Computed values

At the DFT-r2SCAN level, the Tm3Rh2Ge2(100) surface in No. 57 shows a work function φ of 3.3 eV.
According to DFT-HSE06, Rb2CuAs in No. 63 has a computed minimum direct band gap of 1.80 eV.
At the r2SCAN+U level, SrNiSi2O6 in No. 15 shows a net magnetic moment μ of 0.0 Bohr magnetons per atom.
At the DFT-r2SCAN level, Sr2As7I in No. 11 shows a computed energy gap of 1.2 eV.
At the DFT-r2SCAN level, MgHf4Ti7N12 in P2/m shows a crystallographic density Dx of 8.35 g cm⁻³, a cohesion energy of 6.76 eV atom⁻¹ and a N(EF) of 0.354 per eV per atom.
At the RPBE level, the NiPd2(0001) surface in No. 164 (slab: large) shows an adsorption energy of atomic oxygen at the GGA-RPBE level of 1.88 eV, a ΔE_OH* (RPBE) of 1.00 eV and a DFT-RPBE adsorption energy of atomic oxygen minus that of OH of 0.88 eV.
At the DFT-r2SCAN level, CsLi3Pt8Al16 in No. 166 shows an area-averaged γ of the equilibrium crystal shape (ECS) of 0.67 J/m², a fraction of the Wulff shape covered by the predominant {hkl} family of 62 %, a flatness of the equilibrium crystal shape of 3.26, an elongation of the Wulff shape of 1, a sphericity (Wulff construction) of 0.72 and a nanoparticle formation energy (size 5 nm) of -0.765 eV atom⁻¹.
According to DFT-r2SCAN, In4SiS8 in No. 216 has a computed energy gap of 0.3 eV.
According to DFT-r2SCAN, Ni2PtSe4 in No. 166 has a crystallographic density Dx of 7.86 g cm⁻³, a formation energy with respect to competing phases of 89 meV atom⁻¹, a cohesion energy of 3.89 eV atom⁻¹ and a N(EF) of 0.42 per eV per atom.
According to DFT-r2SCAN, the PdPbSn(311) surface in No. 64 has a work function φ of 4.1 eV.
According to DFT-HSE06, YCu2ScTe2Se2 in No. 156 has an atomic volume of 25 Å3/atom.
At the r2SCAN+U level, Lu2Co(SeO4)2(TeO3)2 in No. 2 shows an atomic volume of 15 Å3/atom.